First-principles data

Q: What does HSE06 hybrid DFT give for an As–Ga defect pair (As_Si–Ga_Si) in silicon-I (global-minimum configuration found for each charge state)?
A: The Ω_rel at q = 0 is 5.4 Å³, the biaxial strain coefficient of the formation energy, (001) plane, tensile strain positive, charge state q = 0 is -41 meV/% and the dE_f/dε (uniaxial stress ∥ [110], tensile ε > 0, q = 0) is -19 meV/%.

Q: What does r²SCAN with HSE06 band edges give for a substitutional Mn atom in germanium-I (dopant-favourable growth limit, (Δμ_Mn, Δμ_Ge) = (-0.45, 0) eV with respect to the elements) (remark: an unsure finite-size correction; a lower state may be missing; the defect may not keep this charge in a larger cell; not checked against measurements)?
A: The formation energy in the +1 charge state with the Fermi level at the valence band maximum is 2.12 eV.

Q: What does PBE0-D3(BJ)//ωB97X-D3(BJ) give for the gas-phase dissociative ionization e⁻ + pyrazine → C4H3N2⁺ (SMILES [c]1cnccn1) + H + 2 e⁻?
A: The reaction threshold energy from thermochemistry at 0 K is 12.50 eV.

Q: What does RPBE//rev-vdW-DF2 give for the reaction cod* → cyclo[CH2CH2CHCHCH2CHCHCH]* + H* on Cu(111) (cod: 1,5-cyclooctadiene) (remark: not checked against measurements)?
A: The surface reaction energy ΔE, each adsorbate in its own cell is 0.69 eV.

Q: What does HSE06 hybrid DFT give for the N dopant at the O site of amorphous Ga-Zn-O with cation ratio Ga:Zn = 1:5 (on a threefold-coordinated O site with Zn (1.88, 1.90 Å) and Ga (1.98 Å) neighbors in the pristine host) (remark: a learned potential made the glass; not checked against measurements, and a related check on crystals missed; a single hole may be bound too weakly; one site in one model; includes a lasting rearrangement of the glass)?
A: The effective two-electron correlation energy (U_eff) is -0.29 eV.

Q: What does LAK + defect scattering theory give for the O interstitial in TiSi (titanium monosilicide) (space group Pnma) (remark: not checked against measurements; only the initial slope, as a whole at.% may add far less)?
A: The direction-averaged residual resistivity per atomic percent in the dilute limit is 43.9 μΩ cm per at.%.

Q: What does HSE06 on r²SCAN geometries give for an O atom (bonded to 4 In; 3.78 Å from the defect) at an O vacancy (charge +2; the missing O was bonded to 2 In and 1 Ga; nearest metals In at 2.1 Å, Ga at 2.4 Å, In at 2.8 Å, In at 3.1 Å and In at 3.5 Å) in indium gallium oxide (amorphous, 3 In per 1 Ga) (remark: such values missed their lab check; a learned potential made the glass; includes a lasting rearrangement of the glass)?
A: The ¹⁷O quadrupole coupling constant (C_Q) is -3.22 MHz.

Q: What does transition-state theory on r²SCAN+rVV10 give for MoCl5 adsorbed on a full inhibitor layer of acetic acid (bound by AcOH + OH* → C2H3O2* + H2O; 3.4 per nm²) on amorphous SiO2 with 4.1 OH per nm² (1.45 nm² cell) (remark: not checked against measurements; one patch of a glass that a learned potential made; the slab has a lower form; with estimated vibrations)?
A: The Arrhenius activation energy of molecular desorption at 400 °C is 1.12 eV, the log10 of the pre-exponential factor for molecular desorption in s⁻¹ at 400 °C is 17.6, the base-10 logarithm of the rate constant for desorption of the intact molecule in s⁻¹ at 250 °C is 6.7, the base-10 logarithm of the rate constant for desorption of the intact molecule in s⁻¹ at 400 °C is 9.2 and the base-10 logarithm of the rate constant for desorption of the intact molecule in s⁻¹ at 550 °C is 10.7.

Q: What does harmonic transition-state theory on rev-vdW-DF2 give for the elementary step Al(CH3)2Cl2* + Rh(PF3)2* → Rh(CH3)(PF3)2* + Al(CH3)Cl2* on Al/Rh-terminated RhAl(110) (remark: this method missed its lab check on barriers)?
A: The 200 °C forward rate constant per site at unit coverages, log10(k/s⁻¹) is -3.4, the 300 °C forward rate constant per site at unit coverages, log10(k/s⁻¹) is -0.6, the 400 °C forward rate constant per site at unit coverages, log10(k/s⁻¹) is 1.3 and the base-10 logarithm of the per-site reverse rate constant in s⁻¹ at 300 °C and unit coverages is 0.7.

Q: What does r²SCAN+rVV10 give for perovskite SrTiO3 ((001) film at -0.5% biaxial strain, space group I4cm) (remark: not checked against measurements)?
A: The fraction of O character at the top of the valence band is 0.98 and the Ti contribution to the conduction band minimum is 0.95.

Task: estimate the RPBE//r²SCAN+rVV10 result for the reaction Ga(HCOO)* + F* + HCOOH(g) → Ga(HCOO)2* + HF(g) at a top Ga atom (originally bonded to 3 F and 2 O) on fluorinated β-Ga2O3 (010) surface with an F coverage of 11.6 nm⁻² (1.37 nm² surface cell) (remark: not checked against measurements; the surface is metastable, as it has a lower form).
Answer: reaction energy for uptake of the ligand 0.08 eV

Task: estimate the RPBE//rev-vdW-DF2 result for HF(ads) → F(ads) + H(ads) on Ir(111) with 7.8 F atoms per nm² preadsorbed (surface cell area 1.03 nm²) (remark: only an estimate, as no saddle converged; a reactant or product has no intact minimum).
Answer: Ea of the reverse step, with the products adsorbed apart as the reference 0.58 eV, ETS − E(gas-phase reactant) 0.98 eV and transition-state energy relative to that on the clean surface, both referenced to the gas phase 0.25 eV

Q: What does harmonic transition-state theory on r²SCAN+rVV10//rev-vdW-DF2 give for the reaction HCOOH* + F* → HCOO* + HF* on the Mo(110) surface (remark: the same calculation in rev-vdW-DF2 missed its lab check on barriers)?
A: The 200 °C forward rate constant per site at unit coverages, log10(k/s⁻¹) is 8.1, the 300 °C forward rate constant per site at unit coverages, log10(k/s⁻¹) is 9.3, the 400 °C forward rate constant per site at unit coverages, log10(k/s⁻¹) is 10.1 and the base-10 logarithm of the per-site reverse rate constant in s⁻¹ at 300 °C and unit coverages is 13.1.

Q: What does optB88-vdW//rev-vdW-DF2 give for the reaction Al(iPr-amd)(C2H5)* → Al(iPr-amd)* + C2H5* on Al-terminated θ-CuAl2(001) (iPr-amd: N,N'-diisopropylacetamidinate) (remark: this method puts whole depositions too far uphill)?
A: The surface reaction energy ΔE, each adsorbate in its own cell is 0.36 eV.

Task: estimate the DD-RSH-CAM result for the Li interstitial in zinc-blende ZnSe (space group F-43m) (remark: a lower state may be missing; this method missed its lab check).
Answer: most positive stable charge state 1 e and lowest thermodynamically stable charge state 0.00 e

Q: What does ωB97X-D3(BJ) give for gaseous Si(O)MeCl⁻ (doublet, anion of: chloro(methyl)oxosilicon)?
A: The E_ZPE is 1.117 eV, the ω_min (harmonic) is 166 cm^-1 and the highest harmonic frequency ω_max is 3136 cm^-1.

Task: estimate the r²SCAN+rVV10 result for Al/Ta co-doped tetragonal HfO2 (P42/nmc) with 6.25% Al and 6.25% Ta on the cation sites (0% biaxial strain relative to the polar phase's (001) plane, lowest-energy orientation for this phase, one Hf28Al2Ta2O64 SQS cell) (remark: not checked against measurements; the tetragonal cell is distorted, and is tetragonal only on average).
Answer: minimum pseudocubic lattice parameter 4.979 Å, intermediate edge length of the pseudocubic cell 5.076 Å and longest pseudocubic lattice parameter 5.233 Å

Q: What does r²SCAN+rVV10 give for the reaction OH* + nPrCOOH → C4H7O2* + H2O (nPrCOOH = butanoic acid) on amorphous Al2O3 with 7.2 OH per nm² (1.11 nm² cell) (remark: not checked against measurements; one patch of a glass that a learned potential made; other bonds change too; the slab has a lower form)?
A: The ΔE, separated reactants → separated products is -0.76 eV and the energy required to desorb the gaseous product is 0.38 eV.

Q: What does r²SCAN ΔSCF on r²SCAN+rVV10 geometries give for a C atom (bonded to 2 H and 2 C) of intact adsorbed Si(nPr)Cl3 on Ru(0001) (clean surface) (θ = 0.99 nm⁻²) (remark: not checked against measurements; at best metastable, as a reacted form is lower)?
A: The core-level C 1s binding-energy shift (relative to C bonded to 2 H and 2 C in gaseous Si(nPr)Cl3, after adding the adsorbate-free surface's work function) is -0.93 eV, the initial-state part of the C 1s shift (relative to C bonded to 2 H and 2 C in gaseous Si(nPr)Cl3, after adding the adsorbate-free surface's work function) is 0.98 eV and the final-state (screening) part of the C 1s shift (relative to C bonded to 2 H and 2 C in gaseous Si(nPr)Cl3, after adding the adsorbate-free surface's work function) is -1.91 eV.

Q: What does optB88-vdW//r²SCAN+rVV10 give for the reaction [C2F3O2]* + Hf(NMe2)4 → NMe2* + [C2F3O2]Hf(NMe2)3* (Hf(NMe2)4 = tetrakis(dimethylamido)hafnium) at a full inhibitor layer of CF3COOH (bound by CF3COOH + OH* → C2O2F3* + H2O; 4.2 per nm²), less one molecule per cell, on amorphous HfO2 with 6.7 OH/nm² (1.19 nm² supercell) (remark: not checked against measurements; in the adsorbed product the ligand only bridges to the surface; one patch of a glass that a learned potential made)?
A: The ΔE_rxn (separated reactants → adsorbed products) is -0.83 eV.

Q: What does HSE06 on r²SCAN geometries give for a Zn atom (bonded to 4 O; 3.38 Å from the defect) at an O vacancy (charge +2; the missing O was bonded to 2 In and 2 Zn; nearest metals Zn at 1.8 Å, Zn at 2.4 Å, In at 2.6 Å, Zn at 2.6 Å and In at 2.7 Å) in amorphous In-Zn oxide (In:Zn = 1:3) (remark: such values missed their lab check; a learned potential made the glass)?
A: The ⁶⁷Zn quadrupolar coupling constant C_Q is 20.5 MHz.

Task: estimate the RPBE ΔSCF on r²SCAN+rVV10 geometries result for a Cl atom (bonded to Al, and to Ti of the surface) of intact adsorbed AlMe2Cl on clean TiN(100) surface (θ = 0.86 nm⁻²) (remark: its lab check passed, but had no case like this; the hole is probably overscreened in this small cell).
Answer: Cl 2p3/2 XPS peak position on a Fermi-referenced binding-energy scale calibrated with one measured line 199.94 eV

Task: estimate the HSE06 ΔSCF on r²SCAN geometries result for Au on Ga's site in InGaZnO4 (space group P2/m) (Ga and Zn ordered in rows, charge 0, atom: O with 2 Zn at 1.91 Å and 1 Ga at 1.92 Å, 2.5 Å from the defect) (remark: such values missed their lab check).
Answer: O 1s BE shift referenced to the same crystallographic site in the pristine host -0.92 eV and O 1s BE shift referenced to the mean over O sites in the pristine host -0.85 eV

Task: estimate the optB88-vdW result for C (carbon) (space group P6_3/mmc) (graphitic lattice, stretched along [2-1-10], otherwise stress-free).
Answer: true axial stress σt under 15% tensile strain 97.0 GPa, true axial stress σt under 17.5% tensile strain 103.8 GPa, true axial stress σt under 18.8% tensile strain 107.0 GPa, true axial stress σt under 20% tensile strain 109.2 GPa, true axial stress σt under 22.5% tensile strain 112.2 GPa and true axial stress σt under 25% tensile strain 112.9 GPa